DFT results

Cs2LiGaH5F in Cm by DFT-PBEsol (remark: doubtful: the cell and its end members may not have kept one structure) => ΔH_mix relative to Cs2LiGaF6 (P-3m1) and Cs2LiGaH6 (P-3m1) -21.19 meV atom⁻¹
monoclinic GaLiCs2H4F2 in C2/m by DFT (LDA) => ΔH_mix relative to Cs2LiGaF6 (P-3m1) and Cs2LiGaH6 (P-3m1) -12.62 meV atom⁻¹